Calculated properties

formula & system & functional & remark & Hirshfeld magnetic moment of Na [μ_B] & total magnetization [μ_B] \\
\hline
single Na atom on freestanding pristine monolayer HfS$_2$ in the 1T phase & at its adsorption site & r²SCAN+rVV10 & the spin state depends on the k-mesh & 0.00 & 1 \\
single Na atom on free-standing graphene with an O-doped divacancy (4 rim C atoms replaced by O) & at the highest point of the minimum-energy path through the sheet & r²SCAN+rVV10 & the spin state depends on the k-mesh & 0.00 & 0 \\